Calculated properties

Task: estimate the r2SCAN with half a core hole result for an O atom (of a hydroxyl; neighbours Zn at 2.04 Å (which has 5 O), In at 2.22 Å (6 O); H at 0.972 Å; 0.97 Å from the defect) at interstitial H (charge +1; as a hydroxyl; nearest metals Zn at 2.5 Å, Ga at 2.6 Å, In at 2.6 Å, Zn at 2.9 Å and In at 3.1 Å) in amorphous InGaZnO4 (cooled at 270 K/ps) (1 eV broadening, energy scale calibrated to ZnO's measured peak) (remark: such values missed their lab check; a learned potential made the glass).
Answer: photon energy at which the O K-edge absorption cross section first reaches 0.25 Mb 533.07 eV, centroid energy of the O K-edge absorption spectrum between 528 and 548 eV 539.69 eV, 1st peak energy in O K-XANES (of 3 peaks) 535.9 eV, energy position of oxygen K-edge XANES peak 2 of 3 538.3 eV and O K-edge absorption peak energy (3rd of 3 peaks) 546.0 eV

Task: estimate the r2SCAN with half a core hole result for an O atom (neighbours Ga at 1.89 Å (which has 4 O), Ga at 1.96 Å (4 O), Ga at 1.98 Å (4 O), Zn at 2.19 Å (4 O); 3.83 Å from the defect) at an O vacancy (charge +2; the missing O was bonded to 3 Ga; nearest metals Ga at 2.4 Å, Ga at 2.8 Å, Ga at 2.9 Å, Ga at 3.2 Å and Ga at 3.3 Å) in amorphous In-Ga-Zn oxide (In:Ga:Zn = 1:4:1) (1 eV broadening, energy scale calibrated to ZnO's measured peak) (remark: such values missed their lab check; a learned potential made the glass; includes a lasting rearrangement of the glass).
Answer: photon energy at which the O K-edge absorption cross section first reaches 0.25 Mb 533.34 eV, centroid energy of the O K-edge absorption spectrum between 528 and 548 eV 538.86 eV, 1st peak energy in O K-XANES (of 3 peaks) 535.7 eV, energy position of oxygen K-edge XANES peak 2 of 3 538.4 eV and O K-edge absorption peak energy (3rd of 3 peaks) 545.5 eV

Q: What does r2SCAN with half a core hole give for an O atom (of a hydroxyl; neighbours Ga at 1.85 Å (which has 4 O), In at 2.15 Å (6 O); H at 0.974 Å; 0.97 Å from the defect) at interstitial H (charge +1; as a hydroxyl; nearest metals Ga at 2.4 Å, In at 2.6 Å, In at 2.7 Å, In at 3.0 Å and Ga at 3.1 Å) in a-InGaO (In:Ga = 1:2) (1 eV broadening, energy scale calibrated to ZnO's measured peak) (remark: such values missed their lab check; a learned potential made the glass)?
A: The photon energy at which the O K-edge absorption cross section first reaches 0.25 Mb is 534.15 eV, the centroid energy of the O K-edge absorption spectrum between 528 and 548 eV is 540.35 eV and the photon energy at the only peak of the oxygen K-edge X-ray absorption spectrum is 539.3 eV.

Task: estimate the r2SCAN with half a core hole result for an O atom (neighbours Ga at 1.84 Å (which has 4 O), Ga at 1.88 Å (4 O), Ga at 1.92 Å (5 O); 1.85 Å from the defect) at an O vacancy (charge +2; the missing O was bonded to 2 Ga and 1 Zn; nearest metals Ga at 1.9 Å, Ga at 2.2 Å, Zn at 2.5 Å, Ga at 3.4 Å and Ga at 3.5 Å) in a-GaZnO (Ga:Zn = 2:1) (1 eV broadening, energy scale calibrated to ZnO's measured peak) (remark: such values missed their lab check; a learned potential made the glass).
Answer: photon energy at which the O K-edge absorption cross section first reaches 0.25 Mb 533.32 eV, centroid energy of the O K-edge absorption spectrum between 528 and 548 eV 539.31 eV, 1st peak energy in O K-XANES (of 2 peaks) 536.1 eV and energy position of oxygen K-edge XANES peak 2 of 2 545.7 eV

Q: What does r2SCAN with half a core hole give for an O atom (neighbours Ga at 1.97 Å (which has 5 O), Zn at 1.97 Å (4 O), Zn at 1.99 Å (4 O), Zn at 2.08 Å (5 O)) in a-GaZnO (Ga:Zn = 1:2) (defect-free, quenched sample 3, 1 eV broadening, energy scale calibrated to ZnO's measured peak) (remark: such values missed their lab check; a learned potential made the glass)?
A: The photon energy at which the O K-edge absorption cross section first reaches 0.25 Mb is 532.26 eV, the centroid energy of the O K-edge absorption spectrum between 528 and 548 eV is 538.92 eV, the 1st peak energy in O K-XANES (of 4 peaks) is 535.2 eV, the energy position of oxygen K-edge XANES peak 2 of 4 is 537.1 eV, the O K-edge absorption peak energy (3rd of 4 peaks) is 541.8 eV and the O K-edge XANES peak energy (peak 4 of 4) is 544.1 eV.

Q: What does r2SCAN with a full core hole give for an O atom (neighbours Zn at 1.96 Å (which has 4 O), Zn at 2.05 Å (4 O), In at 2.15 Å (6 O), In at 2.21 Å (6 O)) in amorphous In-Ga-Zn oxide (In:Ga:Zn = 3:1:1) (defect-free, quenched sample 5, 1 eV broadening, energy scale calibrated to ZnO's measured peak) (remark: such values missed their lab check; a learned potential made the glass)?
A: The photon energy at which the O K-edge absorption cross section first reaches 0.25 Mb is 531.97 eV, the centroid energy of the O K-edge absorption spectrum between 528 and 548 eV is 538.30 eV, the 1st peak energy in O K-XANES (of 2 peaks) is 534.0 eV and the energy position of oxygen K-edge XANES peak 2 of 2 is 537.6 eV.

Q: What does LAK with a full core hole on r2SCAN geometries give for an O atom (of a hydroxyl; neighbours Zn at 2.02 Å (which has 4 O), In at 2.16 Å (5 O), In at 2.34 Å (6 O); H at 1.010 Å; 1.01 Å from the defect) at interstitial H (charge +1; as a hydroxyl; nearest metals Zn at 2.4 Å, Zn at 2.6 Å, Zn at 2.6 Å, In at 2.7 Å and In at 2.8 Å) in a-InZnO (In:Zn = 1:2) (1 eV broadening, energy scale calibrated to ZnO's measured peak) (remark: such values missed their lab check; a learned potential made the glass)?
A: The photon energy at which the O K-edge absorption cross section first reaches 0.25 Mb is 533.16 eV, the centroid energy of the O K-edge absorption spectrum between 528 and 548 eV is 539.68 eV, the 1st peak energy in O K-XANES (of 2 peaks) is 535.5 eV and the energy position of oxygen K-edge XANES peak 2 of 2 is 539.7 eV.

Task: estimate the r2SCAN with half a core hole result for an O atom (neighbours In at 2.07 Å (which has 5 O), In at 2.18 Å (6 O), In at 2.18 Å (6 O); 1.93 Å from the defect) at an O vacancy (charge +2; the missing O was bonded to 4 In; nearest metals In at 2.1 Å, In at 2.2 Å, In at 2.5 Å, In at 2.7 Å and In at 3.0 Å) in amorphous 10:1:1 indium-gallium-zinc oxide (1 eV broadening, energy scale calibrated to ZnO's measured peak) (remark: such values missed their lab check; a learned potential made the glass; includes a lasting rearrangement of the glass).
Answer: photon energy at which the O K-edge absorption cross section first reaches 0.25 Mb 530.90 eV, centroid energy of the O K-edge absorption spectrum between 528 and 548 eV 538.41 eV, 1st peak energy in O K-XANES (of 4 peaks) 533.0 eV, energy position of oxygen K-edge XANES peak 2 of 4 536.4 eV, O K-edge absorption peak energy (3rd of 4 peaks) 539.8 eV and O K-edge XANES peak energy (peak 4 of 4) 544.3 eV

Task: estimate the r2SCAN with half a core hole result for an O atom (of a hydroxyl; neighbours Zn at 2.06 Å (which has 4 O), In at 2.20 Å (6 O), In at 2.32 Å (6 O); H at 0.983 Å; 0.98 Å from the defect) at interstitial H (charge +1; as a hydroxyl; nearest metals Zn at 2.4 Å, Ga at 2.4 Å, In at 2.6 Å, In at 2.6 Å and In at 2.7 Å) in amorphous In-Ga-Zn oxide (In:Ga:Zn = 1:2:1) (1 eV broadening, energy scale calibrated to ZnO's measured peak) (remark: such values missed their lab check; a learned potential made the glass).
Answer: photon energy at which the O K-edge absorption cross section first reaches 0.25 Mb 533.98 eV, centroid energy of the O K-edge absorption spectrum between 528 and 548 eV 539.78 eV and photon energy at the only peak of the oxygen K-edge X-ray absorption spectrum 540.5 eV

Task: estimate the r2SCAN with a full core hole result for an O atom (neighbours Ga at 1.85 Å (which has 4 O), Ga at 1.85 Å (4 O), Ga at 1.89 Å (5 O)) in a-GaZnO (Ga:Zn = 5:1) (defect-free, quenched sample 8, 1 eV broadening, energy scale calibrated to ZnO's measured peak) (remark: such values missed their lab check; a learned potential made the glass).
Answer: photon energy at which the O K-edge absorption cross section first reaches 0.25 Mb 533.32 eV, centroid energy of the O K-edge absorption spectrum between 528 and 548 eV 539.01 eV, 1st peak energy in O K-XANES (of 3 peaks) 535.1 eV, energy position of oxygen K-edge XANES peak 2 of 3 538.6 eV and O K-edge absorption peak energy (3rd of 3 peaks) 542.1 eV

Task: estimate the r2SCAN with half a core hole result for an O atom (neighbours Ga at 1.83 Å (which has 4 O), Ga at 1.90 Å (4 O), In at 2.26 Å (6 O)) in amorphous 1:3:2 indium-gallium-zinc oxide (defect-free, quenched sample 7, 1 eV broadening, energy scale calibrated to ZnO's measured peak) (remark: such values missed their lab check; a learned potential made the glass).
Answer: photon energy at which the O K-edge absorption cross section first reaches 0.25 Mb 532.49 eV, centroid energy of the O K-edge absorption spectrum between 528 and 548 eV 538.83 eV, 1st peak energy in O K-XANES (of 4 peaks) 534.6 eV, energy position of oxygen K-edge XANES peak 2 of 4 535.8 eV, O K-edge absorption peak energy (3rd of 4 peaks) 539.0 eV and O K-edge XANES peak energy (peak 4 of 4) 546.4 eV

Q: What does r2SCAN with a full core hole give for an O atom (neighbours Ga at 1.84 Å (which has 5 O), Ga at 1.86 Å (5 O), Zn at 1.94 Å (5 O)) in amorphous 2:3:1 indium-gallium-zinc oxide (defect-free, quenched sample 1, 1 eV broadening, energy scale calibrated to ZnO's measured peak) (remark: such values missed their lab check; a learned potential made the glass)?
A: The photon energy at which the O K-edge absorption cross section first reaches 0.25 Mb is 532.50 eV, the centroid energy of the O K-edge absorption spectrum between 528 and 548 eV is 539.03 eV, the 1st peak energy in O K-XANES (of 3 peaks) is 535.1 eV, the energy position of oxygen K-edge XANES peak 2 of 3 is 540.9 eV and the O K-edge absorption peak energy (3rd of 3 peaks) is 543.8 eV.

Q: What does r2SCAN with a full core hole give for an O atom (neighbours Ga at 1.96 Å (which has 5 O), Zn at 1.97 Å (4 O), Zn at 2.04 Å (5 O), In at 2.32 Å (6 O)) in amorphous In-Ga-Zn oxide (In:Ga:Zn = 3:2:1) (defect-free, quenched sample 3, 1 eV broadening, energy scale calibrated to ZnO's measured peak) (remark: such values missed their lab check; a learned potential made the glass)?
A: The photon energy at which the O K-edge absorption cross section first reaches 0.25 Mb is 531.83 eV, the centroid energy of the O K-edge absorption spectrum between 528 and 548 eV is 538.74 eV, the 1st peak energy in O K-XANES (of 3 peaks) is 533.6 eV, the energy position of oxygen K-edge XANES peak 2 of 3 is 540.6 eV and the O K-edge absorption peak energy (3rd of 3 peaks) is 545.0 eV.

Task: estimate the LAK with a full core hole on r2SCAN geometries result for an O atom (neighbours Ga at 2.01 Å (which has 6 O), In at 2.14 Å (5 O), In at 2.19 Å (6 O)) in amorphous 4:1:1 indium-gallium-zinc oxide (defect-free, quenched sample 5, rearranged to a lower form, 1 eV broadening, energy scale calibrated to ZnO's measured peak) (remark: such values missed their lab check; a learned potential made the glass).
Answer: photon energy at which the O K-edge absorption cross section first reaches 0.25 Mb 530.82 eV, centroid energy of the O K-edge absorption spectrum between 528 and 548 eV 538.23 eV, 1st peak energy in O K-XANES (of 5 peaks) 532.7 eV, energy position of oxygen K-edge XANES peak 2 of 5 534.5 eV, O K-edge absorption peak energy (3rd of 5 peaks) 536.3 eV and O K-edge XANES peak energy (peak 4 of 5) 539.8 eV

Q: What does r2SCAN with a full core hole give for an O atom (neighbours Zn at 1.98 Å (which has 4 O), Zn at 1.98 Å (4 O), In at 2.18 Å (6 O), In at 2.18 Å (6 O)) in a-InZnO (In:Zn = 1:5) (defect-free, quenched sample 3, 1 eV broadening, energy scale calibrated to ZnO's measured peak) (remark: such values missed their lab check; a learned potential made the glass)?
A: The photon energy at which the O K-edge absorption cross section first reaches 0.25 Mb is 532.02 eV, the centroid energy of the O K-edge absorption spectrum between 528 and 548 eV is 538.57 eV, the 1st peak energy in O K-XANES (of 3 peaks) is 533.7 eV, the energy position of oxygen K-edge XANES peak 2 of 3 is 537.3 eV and the O K-edge absorption peak energy (3rd of 3 peaks) is 539.7 eV.